Formula  Space group  Theory  Result
K2Dy4Cu4S9  C2/m  r²SCAN  ρ_calc 5.26 g/cm^3; energy relative to competing phases 2 meV per atom
Ti5GeC2N2  R-3m  r²SCAN  Wulff-averaged surface energy 1.52 J m-2; proportion of the equilibrium particle surface occupied by the dominant facet type 97 %; equilibrium morphology flatness 1; elongation of the Wulff shape 1.09; sphericity Ψ of the equilibrium particle shape 0.82; energy of formation for a particle 5 nanometres in size -1.170 eV/atom